Calculated properties

ordered InGaSb0.25As0.75Bi [R3m]
functional: PBE+D3
remark: doubtful: it includes the strain energy of another functional's geometry
energy of mixing from InGaSbBi and InGaAsBi in the R3m structure: -2.074 meV/atom